AgCu2I2Br2 (Cmm2), 1/1 superlattice by DFT (r2SCAN) -> theoretical band gap 0.00 eV
NbS2H, two-dimensional (2D) nanosheet, bilayer, 0° twist, S atop H by HSE03 -> theoretical smallest direct gap 2.813 eV
cubic CaSiO3 perovskite by AFQMC -> bulk modulus 242 GPa [experiment: bulk modulus 246 GPa (perovskite, 298 K, extrapolated to zero pressure (unquenchable phase), K0' fixed at 4, XRD compression)]
AgInSeTe (R3m) by DFT (r2SCAN) -> formation energy -0.35 eV per atom
Zr2CN (P4/mmm), 1/1 superlattice by vdW-DF3-opt2 -> elastic Debye temperature 719.5 K
NbMnFe (Imma) by DFT (r2SCAN) -> density of states within about 0.4 eV of the Fermi level 1.340 states/eV per atom
NpGa2 (P6/mmm) by DFT-PBEsol -> density of states within about 0.4 eV of the Fermi level 1.598 states/eV per atom, spin polarisation near the Fermi level 44.51 %, largest spin moment on one atom 3.210 μB
Sc2AsSb (R-3m) by hybrid DFT (HSE06) -> density of states within about 0.4 eV of the Fermi level 0.126 states/eV per atom
cubic TiAl3 by HSEsol -> density of states within about 0.4 eV of the Fermi level 0.440 states/eV per atom
HfTiNi3CuGa2 (P3m1), 1/1 superlattice by LAK -> theoretical band gap 0.00 eV
Ag4Pb2Se3S3 (Cm), 1/1 superlattice by EV93 -> theoretical band gap 0.00 eV
Ti4MoCo3 (P4/mmm) by DFT-PBEsol -> lattice constant a 3.014 Å, lattice constant c 11.70 Å, density 7.255 g/cm³, mean distance to the nearest neighbour 2.566 Å, mean distance from Ti to its 14 nearest neighbours 2.756 Å